Simulation summary

According to PBEsol on r2SCAN+rVV10 geometries, a t-Hf₀.₅Zr₀.₅O₂ (001) slab in vacuum (P42/nmc, 6 cation layers) (1×2 periodicity, adsorbate-free, plane-by-plane Hf/Zr alternation, hkl relative to a 3.6 × 3.6 × 5.2 Å cell) (remark: not checked against measurements; it may have no barrier to the lower form; only metastable) has a surface energy γ (mean of both faces) of 1.40 J/m², a total energy relative to the bulk m-phase (P21/c) of 478.5 meV per cation and an absolute vacuum-level difference between the two surfaces of 0.00 eV.
At the LDA on r2SCAN+rVV10 geometries level, brookite TiO₂(100) (Pbca, free-standing slab, 6 cation layers) (1 adsorbed HCl per face per 28 Å² surface unit cell, indices based on a 9.2 × 5.4 × 5.1 Å unit cell) (remark: not checked against measurements) shows a surface energy γ (mean of both faces, relative to the crystal and free HCl at 0 K) of 0.32 J/m² and an average adsorption energy E_ads per HCl molecule, referenced to the clean slab (negative if favourable) of -1.547 eV.
According to LDA on r2SCAN+rVV10 geometries, a freestanding (100)-oriented antipolar Pbca HfO₂ thin film with a thickness of 6 cation layers (2 adsorbed H₂O per face per 26 Å² surface unit cell, indices based on a 10.0 × 5.2 × 5.0 Å unit cell) (remark: the same calculation in r2SCAN+rVV10 missed its lab check) has a surface energy γ (mean of both faces, relative to the crystal and free H2O at 0 K) of -0.45 J/m² and an average adsorption energy E_ads per H₂O molecule, referenced to the clean slab (negative if favourable) of -2.149 eV.
According to r2SCAN+rVV10, a free-standing β-Ga₂O₃ (001) slab (C2/m phase) with 6 cation layers (orientation referred to a 12.2 Å × 3.0 Å × 5.8 Å cell, 2×1 periodic cell, after adsorption of 2 HF per 37 Å² on each face) (remark: not checked against measurements) has a surface energy γ (mean of both faces, relative to the crystal and free HF at 0 K) of -0.38 J/m², an energy relative to the bulk β (C2/m) phase and free HF at 0 K of -72.7 meV per cation and an average adsorption energy E_ads per HF molecule, referenced to the clean slab (negative if favourable) of -2.610 eV.
At the r2SCAN+rVV10 level, a t-ZrO₂ (100) slab in vacuum (P42/nmc, 8 cation layers) (indexed with a = 3.6 Å, b = 3.6 Å, c = 5.2 Å, 1 × (O → NH) per 37 Å² on each surface) (remark: not checked against measurements; it may have no barrier to the lower form; only metastable) shows a surface energy γ (mean of both faces, relative to the crystal and free NH3 and H2O at 0 K) of 2.25 J/m², a relative energy ΔE with the bulk m-phase (P21/c) and isolated NH₃ and H₂O at 0 K as reference states of 717.9 meV per cation and an E_rel with respect to the lowest minimum located for this film of 43 meV per cation.
At the DFT (PBEsol) level, the (112) surface of CoSi2 (fluorite structure, unreconstructed, terrace ending in a whole Si-Co-Si layer, vicinal to (111), third lowest-energy edge termination in PBEsol at midway chemical potentials, whose least coordinated atom is Co with 4 neighbours, with 1 fewer Si atom per period than the crystal and its terraces would have) (remark: not checked against measurements) shows a surface energy γ (chemical potentials midway between the pure elements' limits) of 2.36 J/m².
According to LDA on rescaled PBEsol geometries, a (310) slab of Mo (space group Im3̄m, No. 229) (stepped surface with (110) terraces, unreconstructed) (remark: not checked against measurements) has a surface energy γ of 3.58 J/m². Experiment gives Mo (bcc, Im-3m) a mean surface energy of 2.2 J/m².
At the r2SCAN+rVV10 level, a (101̄0) slab in vacuum with 6 cation layers cleaved from bulk wurtzite AlN (space group P6_3mc) (2×1 surface unit cell, area 31 Å², HCl adsorbed on both sides, 2 on each) (remark: not checked against measurements) shows a surface energy γ (mean of both faces, relative to the crystal and free HCl at 0 K) of -0.77 J/m², a relative energy (bulk P63mc wurtzite plus free HCl at 0 K set to zero) of -122.7 meV per cation and an average adsorption energy E_ads per HCl molecule, referenced to the clean slab (negative if favourable) of -3.280 eV.
According to LDA on r2SCAN+rVV10 geometries, free-standing Al₂O₃(100) (θ parent phase, C2/m, thickness of 6 cation layers) (orientation referred to a 11.8 Å × 2.9 Å × 5.6 Å cell, 2×1 periodic cell, after adsorption of 3 HF per 33 Å² on each face) (remark: not checked against measurements) has a surface energy γ (mean of both faces, relative to the crystal and free HF at 0 K) of -0.98 J/m², a formation energy from bulk corundum (α, R3̄c) and free HF molecules at 0 K of -38.6 meV per cation, an energy of the crystal that it was cut from relative to the bulk α (corundum, R-3c) phase of 127.8 meV per cation and an average adsorption energy E_ads per HF molecule, referenced to the clean slab (negative if favourable) of -1.285 eV.
According to r2SCAN+rVV10 on rescaled PBEsol geometries, the (2 1 1̄) facet of Mo1 Si2 (C11b structure, unreconstructed, vicinal to (110), lowest-energy edge termination in PBEsol at midway chemical potentials, whose least coordinated atom is Si with 5 neighbours, stoichiometric) (remark: not checked against measurements) has a surface energy γ of 2.69 J/m².